According to r2SCAN meta-GGA, hexagonal ScAg3Zn2 (space group P63/mmc, no. 194) has a formation energy of -0.16 eV/atom.
At the PET-OMat-S (machine-learned potential) level, gold incorporated on the copper sublattice in trigonal Pt7Cu2 (space group P-31m, no. 162) (site fraction 1/6) shows a substitution energy E_sub of 0.61 eV.
According to r2SCAN meta-GGA, sodium incorporated on the aluminum sublattice (site 2 of 3) in orthorhombic FeAl6 (space group Cmcm, no. 63) (site fraction 1/24) has a cell parameter a of 7.426 Å, a lattice parameter b of 6.460 Å, a c of 8.717 Å and a lattice volume change on a per-atom basis of 1.814 %.
At the SOGGA11 level, rhombohedral Cu4Rh2Al9 (space group R3, no. 146) shows a N(E) within ~0.4 eV of EF of 0.231 states/eV per atom and an energy of mixing ΔE_mix (reference states: Cu2Al3 and Rh2Al3, both in space group P-3m1) of -100.2 meV per atom.
At the AM05 level, WSi4C5 (space group R3m) (remark: doubtful: it includes the strain energy of another functional's geometry) shows a formation energy of -0.01 eV/atom.
At the CHGNet 0.3.0 (machine-learned potential) level, tetragonal TiVO4 (space group I-4m2, no. 119) shows a volume of 11.7 Å³ per atom.
According to r²SCAN+D3(BJ), a neutral hydrogen self-interstitial in alpha-CuP2O4H4 (periodic cell with 44 atoms) has a total magnetic moment per cell of 3 Bohr magnetons and a largest local spin magnetic moment μ_spin of 0.706 Bohr magnetons.
According to DFT (PBEsol), a neutral F vacancy in Na2RuF6 (space group P-31m) (27-atom cell, from the pure elements) has a formation enthalpy of 4.14 eV.
At the r2SCAN meta-GGA level, a neutral Cd-on-Te antisite (next to 1 Cd and 3 Zn) in Cd3Zn3S4Te2 (space group Cm) (36-atom cell) shows a computed largest eigenvalue gap in the neighborhood of the Fermi level of 0.922 eV and a computed HOMO-LUMO energy gap ΔEHL of 0.922 eV.
According to DFT (PBEsol), tetragonal NiCu2Al (space group I-4m2, no. 119) has a Debye characteristic temperature from elastic data of 417.6 K.
At the HSE06 hybrid DFT level, tetragonal YZn2Ga2(100) (space group I4/mmm, no. 139) (slab thickness = 12.1 Å) shows a WF of 4.11 eV.
According to GAM, tetragonal Zr3Ni4Bi2Sb2 (space group I-42m, no. 121) has a formation energy of -0.19 eV/atom.